HSE06 predicts that the (100) surface of FeSnF4 (P-1) (ending in SnF over F, from the bulk band edges) has an IP of 5.10 eV. r2SCAN gives thortveitite-type magnesium pyroarsenate (1 1 1) (top layer O, then O and Mg, from the bulk band edges) an IP of 7.82 eV.